First-principles data

At the DD-r2SCAN + one-dimensional multiphonon theory with HSE06 coupling level, Li on Ga's site in wurtzite GaN (P63mc) (net spin 1 μB at charge -1 and 0 μB at charge -2) (remark: the carrier changes its orbital on the way; such values missed their lab check badly, and real capture can be far faster) shows a direct multiphonon electron capture cross-section at 300 K, charge state -1 of 2.7e-24 cm².

At the PBEsol ΔSCF on r2SCAN+rVV10 geometries level, an O atom (in a molecule with no bond to the surface; bonded to C and Si) of intact adsorbed SiPh(OMe)3 on amorphous SiO2 with 4.1 OH per nm² (coverage 0.69 per nm²) (remark: not checked against measurements; one small patch, and a learned potential made the glass; the surface is metastable, as it has a lower form) shows a core-level O 1s binding-energy shift (relative to O bonded to C and Si in gaseous SiPh(OMe)3) of 0.13 eV.

According to RPBE//r2SCAN+rVV10, the etch reaction HfO2(s) + 4 Hhfac(g) → Hf(hfac)4(g) + 2 H2O(g) of periodic bulk crystal of HfO2 (P21/c) (remark: only r2SCAN+rVV10 has a lab check's verdict) has an overall energy of reaction per atom etched of -0.11 eV.

At the DD-PBE0 on HSE06 geometries level, Co_{In} in bixbyite In2O3 (charge +1, spin 1/2, on the In site with 6 O at a mean 2.18 Å, about S6 symmetry, nucleus: In with 6 O at 2.14 to 2.23 Å, 6.35 Å from the atom with the most spin, mean of 6 alike) shows a NQCC of ¹¹⁵In of -104 MHz and a Voronoi atomic spin population ρ of 0.000 electrons.

At the r2SCAN + Boltzmann transport level, bcc W(100) roughened by 0.25 monolayer of its own atoms on random lattice sites (mean of 2 samples, 161 Å² surface cell) (remark: this method missed its lab check; the bare face reconstructs in this cell) shows a diffusivity of surface scattering, 1 - p (0 if perfectly specular) of 0.829 and an excess resistivity × film thickness per surface, thick-film limit of 16.11 μΩ cm nm.

According to ωB97M-V//r2SCAN+rVV10, the reaction PH3(g) + H* → PH2* + H2(g) (exchange with a surface group; the two bonds swap partners) at a surface Si atom on H-covered Si(110) (lateral cell area of 1.25 nm²) (remark: not checked against measurements) has a forward reaction barrier from the adsorbed state of 2.60 eV, a transition-state energy relative to the separated reactants of 2.43 eV, an Eb,rev referenced to the adsorbed products of 2.57 eV and an energetic span of the reaction path, desorption included (largest rise from any state to a later one) of 2.60 eV.

According to HSE06 on r2SCAN geometries, an O atom (bonded to 4 Zn; 3.29 Å from the defect) at interstitial H (charge +1; as a hydroxyl; nearest metals Zn at 2.5 Å, Zn at 2.5 Å, Zn at 2.6 Å, Zn at 2.7 Å and Ga at 3.2 Å) in amorphous oxide with a metal composition of In:Ga:Zn = 1:1:4 (remark: such values missed their lab check; a learned potential made the glass) has a ¹⁷O quadrupolar coupling constant C_Q of -1.56 MHz.

At the DFT (r2SCAN) level, an O atom (bonded to 4 Zn; 3.54 Å from the defect) at an O vacancy holding two H (charge +2; as one H on metal and a hydroxyl; the missing O was bonded to 2 Ga and 1 Zn; nearest metals Ga at 1.4 Å, Zn at 1.9 Å, Ga at 2.3 Å, Zn at 3.6 Å and Zn at 3.6 Å) in amorphous Ga-Zn oxide (Ga:Zn = 1:5) (remark: such values missed their lab check; a learned potential made the glass; includes a lasting rearrangement of the glass; the sign means little, as η is near 1) shows a ¹⁷O quadrupolar coupling constant C_Q of 2.31 MHz and an EFG asymmetry parameter η of 0.97.